Computed values

| compound | symmetry | case | method | remark | result |
|---|---|---|---|---|---|
| LiHfIrSn | F-43m | - | PET-MAD-S 1.6+D3(BJ) (machine-learned potential) | - | volume 16.4 Å³/atom |
| ordered In$_{0.6}$Ga$_{0.2}$Al$_{0.2}$Sb | Cm, #8 | P = 4 GPa | PBEsol | - | calculated band gap 0.44 eV |
| CdZn2STe2 | I-4m2 | +3% uniaxial strain along [001], other dimensions held | vdW-DF-C09 | without LO-TO splitting | highest zone-center phonon frequency 267 cm-1 |
| ordered PtS$_{0.6}$SeTe$_{0.4}$ | P3m1, #156 | (0001) in-plane biaxial strain of -1% | r2SCAN-L | - | density of states within about 0.4 eV of the Fermi level 0.239 states/eV per atom |
| TiMoSiGe | Pmm2, #25 | - | r2SCAN | - | volume 15.4 Å³/atom |
| Hf4AuGeC2 | P-6m2 | - | PBEsol | - | volume 15.8 Å³/atom |
| Pb2Fe2OS2F2 | I4/mmm | at 4 GPa | r2SCAN | - | change in volume -4.271 % |
| Hf$_{2}$Ta$_{2}$CN$_{3}$ | Cmmm, #65 | keeping the Hf$_{2}$Zr$_{2}$CN$_{3}$ lattice | r2SCAN | - | mean distance to the nearest neighbour 2.229 Å; mean distance from the Ta site to its 6 nearest neighbours 2.298 Å |
| Ba2AlNbO6 | Fm-3m | -2.4% uniaxial strain along [111] | HSE06 | - | calculated band gap 4.38 eV |
| ordered In$_{0.6}$Al$_{0.4}$As$_{0.2}$Sb$_{0.8}$ | R3m, #160 | - | r2SCAN0 | - | calculated smallest direct gap 1.177 eV |
| Fe$_{3}$Co$_{4}$Ge | P4/mmm, #123 | - | LDA | - | density of states within about 0.2 eV of the Fermi level 0.938 states/eV per atom; spin polarisation near the Fermi level -59.65 %; largest spin moment on one atom 2.768 μB |
| ordered Ga$_{2}$Si$_{0.5}$Ge$_{1.5}$O$_{7}$ | R$\bar{3}$m, #166 | - | r2SCAN+D3(BJ) | - | mean electron effective mass 0.26 m_e |
| Ta$_{2}$CoAl$_{3}$ | R$\bar{3}$m, #166 | +1% strain along [11$\bar{2}$0], no Poisson relaxation | PBEsol | - | lowest optical phonon at the zone centre (negative if imaginary) 101.4 cm⁻¹ |
| SrPtCuZn | R3m | +2.4% uniaxial strain along [1-100] | SG4 | - | volume 21.3 Å³/atom |
| MgSnF6 | Fm-3m | - | r2SCAN | - | density 3.492 g/cm³; mean distance to the nearest neighbour 1.965 Å; lattice constant a 7.878 Å; mean distance from the Mg site to its 6 nearest neighbours 1.975 Å |
| ZrMn$_{2}$O$_{6}$ | P$\bar{3}$1m, #162 | - | PBEsol | not the ground state; without LO-TO splitting | highest zone-center phonon frequency 753 cm-1 |